First-principles data

AlGaSb2 (#8) by HSE06@PBE => calculated energy band gap 1.1 eV
CdPTe3 (#148) by r²SCAN+rVV10 => calculated energy band gap 0.7 eV